Computed values

In$_{2}$Al$_{3}$P$_{2}$As$_{3}$ (Cm, No. 8), +2.4% strain applied along the [001] axis by PET-OMAD-S (machine-learned potential) → ΔE vs. the undeformed cell 4.395 meV/atom, uniaxial stress σ (positive in tension) 2.512 GPa
LaYAl$_{2}$O$_{6}$ (I$\bar{4}$2m, No. 121), -1.2% strain applied along the [110] axis by SevenNet-0 (machine-learned potential) → ΔE vs. the undeformed cell 1.097 meV/atom, uniaxial stress σ (positive in tension) -2.756 GPa
Ir$_{2}$Pb$_{2}$O$_{7}$ pyrochlore, (111) plane strained biaxially by +2%, remaining dimensions unchanged by PET-OMat-S+D3(BJ) (machine-learned potential) → ΔE vs. the undeformed cell 12.18 meV/atom, average in-plane stress (tensile positive) 7.414 GPa
beta-tridymite SiO2 (P63/mmc), -1% biaxial strain in the (11-20) plane by PBE+D3(BJ) → ΔE vs. the undeformed cell 2.310 meV/atom, average in-plane stress (tensile positive) -2.122 GPa
TaGeSi (I4mm, No. 107), (001) biaxial strain, ε = +0.75% by PET-OMAD-S (machine-learned potential) → ΔE vs. the undeformed cell 1.657 meV/atom, average in-plane stress (tensile positive) 2.273 GPa
Sn$_{3}$Ge$_{2}$SiN$_{8}$ (Pm, No. 6), (001) biaxial strain, ε = -2% by DFT-r2SCAN → ΔE vs. the undeformed cell 9.295 meV/atom, average in-plane stress (tensile positive) -5.096 GPa
Ga$_{6}$AlSb$_{7}$ (Imm2, No. 44), (001) biaxial strain, ε = -0.5% by MACE-MPA-0 (machine-learned potential) → ΔE vs. the undeformed cell 0.306 meV/atom, average in-plane stress (tensile positive) -0.329 GPa
Si$_{3}$Ge$_{3}$N$_{8}$ (Pm, No. 6), +3% [100]/[010] shear strain by DFT-PBE → ΔE vs. the undeformed cell 2.501 meV/atom, shearing stress 2.301 GPa
3C-SiC, +2.4% [001]/[110] shear strain by Tersoff (force field) → ΔE vs. the undeformed cell 4.460 meV/atom, shearing stress 5.748 GPa
SnSSe (C2/m, No. 12), +1% strain applied along the [010] axis by PBEsol+D3(BJ) (remark: doubtful: it includes the strain energy of another functional's geometry) → ΔE vs. the undeformed cell 2.555 meV/atom
KNaMg2As2 (P4mm), -1.5% biaxial strain in the (100) plane by DFT-PBE → ΔE vs. the undeformed cell 2.521 meV/atom, average in-plane stress (tensile positive) -1.055 GPa
BaSrHf2O6 (P4/mmm), +2.4% uniaxial strain along [001] by DFT-PBEsol → ΔE vs. the undeformed cell 7.397 meV/atom, uniaxial stress σ (positive in tension) 6.988 GPa
InAlPAs (Pmm2, No. 25), (001) biaxial strain, ε = +0.75% by DFT-PBEsol → ΔE vs. the undeformed cell 0.787 meV/atom, average in-plane stress (tensile positive) 0.711 GPa
η-AuSn$_{4}$ (Ccce, No. 68), (010) biaxial strain, ε = +0.8% by PET-OMAD-S (machine-learned potential) → ΔE vs. the undeformed cell 0.669 meV/atom, average in-plane stress (tensile positive) 0.547 GPa
Mg$_{4}$Zn$_{3}$O$_{7}$ (R3m, No. 160), (0001) biaxial strain, ε = +0.5% by DFT-PBEsol → ΔE vs. the undeformed cell 0.449 meV/atom, average in-plane stress (tensile positive) 1.779 GPa
wurtzite BeO (P63mc), +2% uniaxial strain along [11-20] by DFT-PBEsol → ΔE vs. the undeformed cell 3.083 meV/atom, uniaxial stress σ (positive in tension) 7.371 GPa
Ti3Nb3Al2C4 (P-3m1), -1% biaxial strain in the (0001) plane by PET-OMAD-S (machine-learned potential) → ΔE vs. the undeformed cell 2.867 meV/atom, average in-plane stress (tensile positive) -3.671 GPa
Sr2TiCrO6 (P4/mmm), -2.25% biaxial strain in the (001) plane by PET-OMat-S (machine-learned potential) → ΔE vs. the undeformed cell 11.61 meV/atom, average in-plane stress (tensile positive) -7.484 GPa
Ru$_{4}$Ge$_{3}$C (R3, No. 146), ε = +1.5% along [0001], all other strain components zero by revTPSS → ΔE vs. the undeformed cell 3.325 meV/atom, uniaxial stress σ (positive in tension) 5.321 GPa
WS$_{2}$, 2D form, +2.4% in-plane biaxial strain by GFN1-xTB (tight binding) → ΔE vs. the undeformed cell 14.25 meV/atom, average in-plane stress σ$_{2D}$ (+ tensile, − compressive) 3.058 N/m
lonsdaleite Ge, (0001) biaxial strain, ε = -2% by DFT-PBE → ΔE vs. the undeformed cell 9.767 meV/atom, average in-plane stress (tensile positive) -3.341 GPa
PbSiP2 (P3m1), -0.8% biaxial strain in the (0001) plane by PBE+D3 → ΔE vs. the undeformed cell 1.359 meV/atom, average in-plane stress (tensile positive) -1.055 GPa
Ga$_{4}$TeSe$_{3}$ (P3m1, No. 156), ε = -2.25% along [1$\bar{1}$00], all other strain components zero by PBE+D3(BJ) → ΔE vs. the undeformed cell 4.087 meV/atom, uniaxial stress σ (positive in tension) -2.095 GPa
GeC, 2D form, uniaxial strain of -0.8% parallel to the shortest primitive vector by revPBE+D3(BJ) → ΔE vs. the undeformed cell 1.318 meV/atom, in-plane uniaxial stress (+ tensile, − compressive) -1.130 N/m